Calculated properties

According to DFT (r2SCAN), a neutral Fr vacancy defect (Vac_Fr) in tetragonal Fr2CuF5 in P4/mmm (32-atom cell, from the pure elements) has a defect formation enthalpy ΔHf of 6.2 eV.

According to r²SCAN+SOC, a neutral Bi vacancy in AuBi2Sb in R-3m (28-atom cell, from the pure elements) (remark: doubtful: it includes the strain energy of another functional's geometry) has a defect formation enthalpy ΔHf of 0.9 eV.

According to hybrid DFT (HSE06), a neutral Pt vacancy defect (Vac_Pt) (site 1 of 4) in tetragonal Pt9Zn2In in P4/mmm (24-atom cell, from the pure elements) (remark: doubtful: it includes the strain energy of another functional's geometry) has a defect formation enthalpy ΔHf of 1.4 eV.

At the r²SCAN+D3(BJ)-ATM level, a neutral Ag vacancy defect (Vac_Ag) (site 1 of 2) in triclinic Ag2SnAsSe4 in P1 (32-atom cell, from the pure elements) (remark: doubtful: it includes the strain energy of another functional's geometry) shows a defect formation enthalpy ΔHf of 0.3 eV.

According to DFT-PBEsol, neutral interstitial B (B_i) in tetragonal Sr4RuFe3O12 in P4/mmm (40-atom cell, from the pure elements) (remark: doubtful: the cells may be in different spin or electronic states, so their differences needn't come from the stated change) has a defect formation enthalpy ΔHf of 0.4 eV.

According to DFT-PBEsol, a neutral Hf vacancy defect (Va_Hf) (next to 12 Fe, 1 Hf and 3 V) in rhombohedral Hf3VFe8 in R3m (36-atom cell, from the pure elements) (remark: doubtful) has a defect formation enthalpy ΔHf of 3.7 eV.

At the DFT (r2SCAN) level, a neutral Si-on-C antisite defect (Si_C) (next to 2 C) in orthorhombic SiC in Amm2 (48-atom cell, C-rich) shows a defect formation enthalpy ΔHf of -0.5 eV.

At the MS-PBEl level, a neutral In vacancy defect (Vac_In) (site 3 of 7) in trigonal In7AlN8 in P3m1 (48-atom cell, from the pure elements) (remark: doubtful: it includes the strain energy of another functional's geometry) shows a defect formation enthalpy ΔHf of 5.6 eV.

At the DFT (LDA) level, a neutral La vacancy defect (Vac_La) in C15b MgLaNi4 (24-atom cell, from the pure elements) (remark: doubtful: it includes the strain energy of another functional's geometry) shows a defect formation enthalpy ΔHf of 3.1 eV.

At the vdW-DF2 level, a neutral Se-on-Mo antisite defect (Se_Mo) (site 3 of 4) in monoclinic Mo4Se5Te3 in Pm (24-atom cell, from the pure elements) (remark: doubtful: it includes the strain energy of another functional's geometry) shows a defect formation enthalpy ΔHf of 4.3 eV.

At the DFT (r2SCAN) level, a neutral Cd-on-Mg antisite defect (Cd_Mg) (next to 1 S and 3 Te) in rhombohedral Mg2Cd3S4Te in R3m (40-atom cell, from the pure elements) shows a defect formation enthalpy ΔHf of 1.2 eV.

At the hybrid DFT (HSE06) level, a neutral P vacancy defect (Vac_P) (site 5 of 5) in monoclinic Ba2P7I in P2_1/m (40-atom cell, from the pure elements) (remark: doubtful: it includes the strain energy of another functional's geometry) shows a defect formation enthalpy ΔHf of 2.2 eV.